Pd7Ge2Bi [I4/mmm] was studied in DFT-r2SCAN, where its interband ε2 (0.5 eV) equals 45, its interband ε2 (0.75 eV) equals 40, its interband ε2 (1 eV) equals 38, its interband ε2 (1.25 eV) equals 31, its interband ε2 (1.5 eV) equals 26 and its interband ε2 (2 eV) equals 20.

Na14Ba14CaN6 [Fm-3m] was studied in DFT-r2SCAN, where its bulk modulus equals 8 GPa.

Na₂Ra₄W₂O₁₁ [Amm2] was studied in DFT-r2SCAN, where its field gradient Vzz (Ra) equals -17.6 ×10²¹ V/m² and its field gradient's asymmetry (Ra) equals 0.66.

Within DFT-r2SCAN, CeZnPN [R-3m] is found to have a distance to the next valence band of 0.00 eV.

La₂Y₄Ge₃O₂ [I4/mmm] was studied in DFT-r2SCAN, where its magnetisation equals 0.058 T and its spin polarisation at Fermi level equals 36 %.

Within DFT-r2SCAN, TaW₂Mo [Immm] is found to have an interband ε2 (0.5 eV) of 35, an interband ε2 (0.75 eV) of 31, an interband ε2 (1 eV) of 34, an interband ε2 (1.25 eV) of 34, an interband ε2 (1.5 eV) of 31 and an interband ε2 (2 eV) of 23.

TiMoAl₂ [P4/mmm] was studied in DFT-r2SCAN (remark: elastically unstable), where its density equals 5.34 g/cm³.

Within DFT-r2SCAN, Eu₈In₃ [P-1] is found to have a states at the Fermi level of 0.68 per eV per atom.

Within DFT-r2SCAN, Ba₄Mg₃Ag₂ [C2/m] is found to have a states at the Fermi level per eV per atom of its element (Ba 5d) of 1.05 and a states at the Fermi level per eV per atom of its element (Ag 4d) of 0.030.

La₂Ir [Pnma] was studied in DFT-r2SCAN, where its colour CIELAB (L*) equals 72, its colour CIELAB (a*) equals 1, its colour CIELAB (b*) equals -4 and its colour CIELAB (C*) equals 4.

ScTi₂InN [P4/mmm] was studied in DFT-r2SCAN, where its log moment slope with log volume equals 2.46 and its hydrostatic bulk modulus equals 135 GPa.

Within r2SCAN+rVV10 shifted to the HSE06 gap, La₄Te₃S₄ [C2/m] is found to have a calculated onset above band gap of 0.06 eV, an onset of direct absorption at 10 per μm of 2.54 eV, a direct absorption at 589 nm of 0.00 per μm and an efficiency of an ideal solar cell 0.5 μm thick by direct absorption of 12.5 %.